First-principles data

- rock-salt PrO, La_Pr defect, 1 of 16 replaced: DFT (PBEsol) ΔE_sub 0.3 eV
- ordered Ba₀.₅Sr₀.₁₂₅Ca₀.₃₇₅ (space group P4/mmm), Zr_Sr defect, 1 of 4 replaced: DFT (PBEsol) ΔE_sub 2.1 eV
- Ga1 Ir4 Mg1 Zn2 (space group P4/mmm), Pb_Ga defect, 1 of 4 replaced: PET-MAD-S 1.6 (machine-learned potential) ΔE_sub 2.3 eV
- C2 Hf4 N3 Nb1 (space group Cm), Si_C defect (site 1 of 2), 1 of 6 replaced: HSE06 hybrid DFT ΔE_sub 4.2 eV
- PbSe2 (space group I4/mcm), Ir substituting for Pb, 1 in 8: HSE06 hybrid DFT (remark: doubtful: it includes the strain energy of another functional's geometry) ΔE_sub 2.2 eV
- Rh3 Te8 (space group R3̄), Se_Te defect (4-fold site), 1 of 24 replaced: r2SCAN+rVV10 (remark: doubtful: it includes the strain energy of another functional's geometry) ΔE_sub 0.2 eV
- ordered CuBS₁.₅Se₀.₅ (space group C2), Pt_Cu defect, 1 of 8 replaced: DFT-LDA (remark: doubtful: it includes the strain energy of another functional's geometry) ΔE_sub 1.5 eV
- Mo1 V1 (space group Pm3̄m), Hf_V defect, 1 of 16 replaced: MACE-MPA-0 (machine-learned potential) ΔE_sub 0.9 eV
- kesterite-type Cu₂ZnSnS₄, Mn_Zn defect, 1 of 4 replaced: r2SCAN+rVV10 ΔE_sub -0.3 eV
- B7 Mg1 (space group C2/m), P_B defect (site 1 of 5), 1 of 56 replaced: DFT-LDA (remark: doubtful: it includes the strain energy of another functional's geometry) ΔE_sub 3.3 eV
- MoSi2-type Au₂Al (space group I4/mmm), Hg_Al defect, 1 of 9 replaced: r2SCAN meta-GGA ΔE_sub 1.7 eV
- W2MoReS8 (space group Imm2), Sb substituting for W, 1 in 4: SG4 (remark: doubtful: it includes the strain energy of another functional's geometry) ΔE_sub 5.2 eV
- ordered Hf₀.₆Zr₀.₄Se₁.₄Te₀.₆ (space group P3m1), S_Se defect (site 6 of 7), 1 of 21 replaced: HSE06+D3(BJ) ΔE_sub -0.5 eV
- Al3 B2 Ru4 (space group P4/mmm), Ga_Al defect (next to 2 Al, 4 B and 8 Ru), 1 of 12 replaced: r2SCAN meta-GGA ΔE_sub 1.4 eV
- Al4 Ga4 N7 P1 (space group Pm), Ge_Al defect (site 1 of 4), 1 of 8 replaced: r2SCAN+SOC (remark: doubtful: it includes the strain energy of another functional's geometry) ΔE_sub 3.7 eV
- Co7 Hf4 Si6 (space group Im3̄m), Au_Co defect (6-fold site), 1 of 14 replaced: r2SCAN meta-GGA ΔE_sub 1.1 eV